First-principles data

| formula | space group | system | theory | result |
|---|---|---|---|---|
| ScInTe3 | R3m | temperature: 300, grain: 20 | r²SCAN+rVV10 | lattice thermal conductivity along the most conductive direction at 300 K (BTE, r2SCAN) 5.84 W/m-K; isotope-pure κph at T = 300 K, averaged over directions (BTE, r2SCAN) 4.45 W/m-K; four-phonon contribution to the total scattering rate of heat-carrying phonons at 300 K (BTE, r2SCAN) 12.0 %; Λ at κ_cum/κL = 0.5 (r2SCAN phonon BTE, 300 K) 41.9 nm; a-axis lattice thermal conductivity at 300 K (r2SCAN, phonon BTE) 5.84 W/m-K; lattice thermal cond. κ_latt ∥ b (T = 300 K, r2SCAN, Boltzmann eq.) 5.84 W/m-K |
| Al6Ge5 | R-3c, No. 167 | - | DFT-HSE06 | lattice contribution to the a-axis thermal conductivity at 300 K (HSE06 + BTE) 6.09 W/m-K; HSE06-BTE κl ∥ b at 300 K 6.09 W/m-K; BTE-predicted c-direction phonon thermal conductivity κph at 300 K in HSE06 6.94 W/m-K; MFP below which phonons contribute 50% of κ_lat at 300 K (HSE06, BTE) 197.1 nm; κL,avg (300 K, isotopically pure, BTE, HSE06) 6.46 W/m-K; fraction of the scattering of heat-carrying phonons arising from four-phonon (4ph) processes in an HSE06 Boltzmann transport calculation at 300 K 9.0 % |